Computed values

compound, symmetry, case, method, remark, result
monoclinic HfO2, -, "nearest-neighbor La_Hf–Cu_i pair, lowest-energy configuration for each charge state", HSE06, not checked against measurements, change in formation energy at a hydrostatic volume change of -1.5% (charge 0) 338 meV; change in formation energy at a hydrostatic volume change of +1.5% (charge 0) -372 meV; change in formation energy at -2% biaxial strain in the (001) plane (charge 0) 702 meV; change in formation energy at +2% biaxial strain in the (001) plane (charge 0) -748 meV; change in formation energy at -1% strain under uniaxial stress along [100] (charge 0) 112 meV; change in formation energy at +1% strain under uniaxial stress along [100] (charge 0) -122 meV
bare (110) face of In0.5Ga0.5As, -, "Cl atom (in Cl5Si2; bonded to Si; one of 5 alike) of reacted Si2Cl6 (split into Cl5Si2 (on As) and Cl (on Ga)), adsorbed at an areal density of 0.69/nm²", PBEsol ΔSCF on r²SCAN+rVV10 geometries, not checked against measurements; the alloy is an ordered stand-in; other products may be lower, core-level Cl 2p3/2 binding-energy shift (relative to Cl bonded to Si in gaseous Si2Cl6) -1.38 eV
one additional N atom incorporated in an amorphous Ta4N matrix, -, "mean of the supercells, without zero-point correction", PBEsol on rescaled r²SCAN geometries, not checked against measurements; a learned potential made the glass, "solution energy at the most stable site (per atom, from N2 gas) -2.94 eV"
non-crystalline Si2N2O, -, "reaction Si-N + H2S → Si-SH + H-N of one molecule with one Si-N bond, one typical site, r(Si–N) = 1.75 Å, CN of attacked Si = 1 O + 3 N, CN of leaving N = 3 Si, θ(Si–N–Si) = 87°, 134° from the reacting bond", transition-state theory on r²SCAN+rVV10, not checked against measurements; a learned potential made the glass; the attacked bond doesn't fully break; no tunnelling or back reaction, "log10 of the prefactor in s⁻¹ (including the zero-point term, 900 °C) 12.5"
atomic H overlayer on Cu(100), -, 10.2 hydrogen atoms per square nanometer, r²SCAN+rVV10 on rescaled rev-vdW-DF2 geometries, "the same calculation in rev-vdW-DF2 missed its lab check on pure metals; metastable, as a structure with another adatom moved lies lower", "mean adsorption energy per H atom (H taken from gaseous ½ H2, negative if exothermic) -0.20 eV"
gas-phase reaction CH3CH2N(CH3)CH3 → HN(CH3)2 + C2H4, -, -, ωB97M-V//PBE0-D3(BJ), not checked against measurements, reaction enthalpy at 298 K 88.0 kJ/mol
transition state in the aqueous cleavage of the Ge-Si bond of GeH(SiH3)2-SiH3 (a cluster model of SiGe) by HF2⁻ with NH4⁺, -, "3 further explicit waters, etchant at 1 mol/L, its parts already together, direct path with no adduct; at this point: Ge-F forms, Ge-Si breaks and H transfer", ωB97M-V/SMD//B3LYP-D4, -, Ge-Si Wiberg bond order (bond to the leaving group) 0.15; intrinsic atomic orbital charge on the central Ge 0.43 e; intrinsic atomic orbital charge on the leaving Si -0.01 e; Ge-F Wiberg bond order (forming bond) 0.46
zircon-type ZrSiO4, -, "nearest-neighbor Va_O–H_i pair, charge -2, spin 1/2, about C1 symmetry, nucleus: Zr with 1 H at 1.87 Å and 6 O at 2.23 to 2.66 Å, with the most spin", PBEsol on HSE06 geometries, not checked against measurements, quadrupole coupling eQVzz/h of ⁹¹Zr -19.5 MHz
amorphous Ga-Zn-O with Ga:Zn = 2:1, -, "O atom (neighbours Ga at 1.87 Å (which has 4 O), Ga at 1.90 Å (4 O), Ga at 1.91 Å (4 O); 2.51 Å from the defect) at an O vacancy (charge 0; the missing O was bonded to 2 Ga and 1 Zn; nearest metals Ga at 1.6 Å, Zn at 1.8 Å, Ga at 2.3 Å, Ga at 2.5 Å and Zn at 3.4 Å)", LAK on r²SCAN geometries, such values missed their lab check; a learned potential made the glass, quadrupole coupling C_Q of ¹⁷O 5.08 MHz; field-gradient asymmetry η 0.23
MgO, Fm-3m, "Li on Mg's site next to Na on Mg's site, charge 0, spin 1, about C2v symmetry, nucleus: Mg with 6 O at 2.07 to 2.15 Å, 2.15 Å from the atom with the most spin, mean of 4 alike", PBEsol on HSE06 geometries, "HSE06, which gave the structure, may spread the hole too far; the isotropic part lacks core polarization", isotropic ²⁵Mg hyperfine coupling a 1.07 MHz; axial ²⁵Mg hyperfine coupling b (A∥ = a + 2b) -0.04 MHz
yttrium aluminum nitride YAl3N4, "Cm, monoclinic", "substitutional vanadium on the Y site, alloy with ordered site occupancies", DD-RSH-CAM, this method missed its lab check on levels, emission width at 300 K (hole capture at charge 0) 0.67 eV
antiferrodistortive SrTiO3, -, "Os_Ti center, charge +2, spin 1, about C1 symmetry, nucleus: O with 1 Os at 1.88 Å, 1 Ti at 2.12 Å and 2 Sr at 2.71 to 2.79 Å, 1.88 Å from the atom with the most spin, mean of 2 alike", HSE06, some of the distortion may be the host's own, principal ¹⁷O hyperfine value (smallest in size) 4.53 MHz; principal ¹⁷O hyperfine value (middle in size) 7.41 MHz; principal ¹⁷O hyperfine value (largest in size) -20.4 MHz; core-polarization part of the isotropic ¹⁷O hyperfine coupling 5.55 MHz
the transition state of the gas-phase ligand exchange RhF6 + SiCl4 → RhClF5 + SiCl3F, -, "quartet path, step 2 of 2", ωB97X-D3(BJ), -, Si-F distance (bond that the reaction forms) 1.60 Å; Si-F Mayer bond order (bond that the reaction forms) 1.02
aqueous-phase Si–N bond breaking by H3PO4 in silicon nitride modeled by the SiF3-N(SiH3)2 cluster, -, "1 extra explicit H2O, etchant concentration 1 mol/L, stepwise via adduct", ωB97M-V/C-PCM//B3LYP-D4, this method missed its lab check, "Gibbs energy of the reactant complex relative to the separated reactants (25 °C) 30.0 kJ/mol; Gibbs energy of the first transition state relative to the separated reactants (Si-O forms, 25 °C) 31.3 kJ/mol; Gibbs energy of the first intermediate relative to the separated reactants (adduct, 25 °C) 18.8 kJ/mol; Gibbs energy of the second transition state relative to the separated reactants (H transfer, 25 °C) 47.1 kJ/mol; Gibbs energy of the second intermediate relative to the separated reactants (adduct, 25 °C) 21.0 kJ/mol; Gibbs energy of the third transition state relative to the separated reactants (Si-N breaks, 25 °C) 34.8 kJ/mol"
Ge at the Σ7 (0001) twist grain boundary in hcp Ru, -, one solute atom per 1.33 nm², RPBE, the same calculation in r2SCAN missed its lab check, segregation energy from a substitutional site in bulk Ru (negative if bound) (most stable site) -0.67 eV
NH3* dissociation to NH2* + H* on CO/Mo(321) with 9.0 CO species/nm², -, 1.11 nm² surface supercell, harmonic transition-state theory on rev-vdW-DF2, this method missed its lab check on clean surfaces' barriers; the layer has a lower arrangement that the search missed; the search may have missed a lower arrangement of the layer, log10 of the forward rate constant in s⁻¹ (200 °C) 1.0; log10 of the forward rate constant in s⁻¹ (300 °C) 3.0; log10 of the forward rate constant in s⁻¹ (400 °C) 4.4
4H-SiC, -, "substitutional vanadium on the Si site adjacent to the F interstitial, lowest-energy configuration for each charge state", HSE06, not checked against measurements, transition level above the valence band top at a hydrostatic volume change of -1.5% (-1/-2) 2.419 eV; transition level above the valence band top at a hydrostatic volume change of +1.5% (-1/-2) 2.316 eV; transition level above the valence band top at -2% biaxial strain in the (001) plane (-1/-2) 2.394 eV; transition level above the valence band top at +2% biaxial strain in the (001) plane (-1/-2) 2.171 eV; transition level above the valence band top at -1% strain under uniaxial stress along [100] in the most favourable orientation (-1/-2) 2.330 eV; transition level above the valence band top at +1% strain under uniaxial stress along [100] in the most favourable orientation (-1/-2) 2.315 eV
gaseous Mo(CO)5(NMe3), -, name: pentacarbonyl(trimethylamine)molybdenum, G0W0@ωB97X-D3(BJ)//ωB97X-D3(BJ), not checked against measurements, "binding energy of occupied level 13 (counted from the highest, with levels of like energy grouped) 16.9 eV; binding energy of occupied level 14 (counted from the highest, with levels of like energy grouped) 17.3 eV; binding energy of occupied level 15 (counted from the highest, with levels of like energy grouped) 17.7 eV; binding energy of occupied level 16 (counted from the highest, with levels of like energy grouped) 18.4 eV; binding energy of occupied level 17 (counted from the highest, with levels of like energy grouped) 18.8 eV; binding energy of occupied level 18 (counted from the highest, with levels of like energy grouped) 20.8 eV"
"amorphous mixed oxide of indium, gallium and zinc in the atomic proportions 4:1:1", -, "O atom (bonded to 3 In; 3.33 Å from the defect) at interstitial H (charge -1; as H on metal; nearest metals Zn at 1.6 Å, In at 1.9 Å, Ga at 2.8 Å, In at 2.9 Å and Ga at 3.0 Å)", r²SCAN, such values missed their lab check; a learned potential made the glass; usually not the lowest form at this charge; includes a lasting rearrangement of the glass, quadrupole coupling C_Q of ¹⁷O 3.51 MHz; field-gradient asymmetry η 0.53
quartz (SiO2), "P3221, trigonal", "nearest-neighbor As_Si–Hf_Si pair, charge 0, spin 1/2, about C1 symmetry, nucleus: As with 4 O at 1.72 to 1.86 Å, part of the defect and with the most spin", DD-PBE0 on HSE06 geometries, this charge is never the stable one; the isotropic part lacks core polarization, isotropic ⁷⁵As hyperfine coupling a 4167 MHz; axial ⁷⁵As hyperfine coupling b (A∥ = a + 2b) 116 MHz
chlorine-passivated Si(111) surface with one Cl per outermost Si atom, -, "C atom (in C4H10AlO; bonded to H, O and 2 C) of reacted AlMe2(OiPr) (split into C4H10AlClO (with Cl from the slab, with no bond to the surface) and CH3 (on Si)), adsorbed at an areal density of 0.87/nm²", HSE06 ΔSCF on r²SCAN+rVV10 geometries, "its lab check passed, but had no case like this; other products may be lower", "core-level C 1s binding energy (from the vacuum level of the adsorbate-free surface, calibrated to one measured line) 291.23 eV"
a-InGaZnO4 at a low density of 5.53 g/cm³, -, "O atom (neighbours Ga at 1.91 Å (which has 4 O), Zn at 1.92 Å (2 O), Zn at 2.12 Å (4 O), In at 2.27 Å (6 O); 3.37 Å from the defect) at an O vacancy holding one H (charge 0; as H on metal; the missing O was bonded to 1 In and 2 Zn; nearest metals Zn at 1.5 Å, Zn at 2.2 Å, In at 2.3 Å, Ga at 3.0 Å and Zn at 3.4 Å)", HSE06 on r²SCAN geometries, not checked against measurements; a learned potential made the glass; it may ionize in a larger cell; this form is never the stable one in HSE06, isotropic ¹⁷O hyperfine coupling -55.2 MHz; principal ¹⁷O hyperfine value (smallest in size) -48.6 MHz; principal ¹⁷O hyperfine value (middle in size) -49.1 MHz; principal ¹⁷O hyperfine value (largest in size) -67.8 MHz
an extra O atom in amorphous Ru50Zr50, -, "in one cell, at the highest saddle of the easiest endless path, with nearby atoms Zr 2.04, Zr 2.04, Ru 2.06 Å away, without zero-point energy", RPBE on rescaled r²SCAN geometries, "not checked against measurements; a most stable site has a host atom moved to another place, and a lower one may have been missed; for H in metallic glasses such barriers are mostly above the measured ones; a learned potential made the glass", activation energy of diffusion 2.31 eV
interstitial hydrogen in amorphous indium gallium zinc oxide (In:Ga:Zn = 4:2:3), -, independent structural model 5 with 168 atoms, HSE06 + transition-state theory with r²SCAN prefactors, "a learned potential made the glass; the activation energy is too high, to judge by measurements", "log10 of the defect's diffusivity in cm²/s (charge +1, at 100 °C) -19.8"